amorphous SrTiO3 network, reaction Sr-O + H2O → Sr-OH + H-O of one molecule with one Sr-O bond, at one 2.59 Å bond picked as typical, with the attacked Sr bonded to 7 O, and the leaving O to 1 Ti and 3 Sr at angles of 89°, 97° and 110° to the bond, with the molecule beside it, before it reacts by r²SCAN+rVV10 (remark: a learned potential made the glass; other bonds change too) => Bader effective charge of the Sr being attacked 1.58 e, q_Bader(leaving O) -1.28 e, atoms-in-molecules (AIM) net charge of the molecule's oxygen -1.37 e, AIM charge on the hydrogen atom being transferred 0.65 e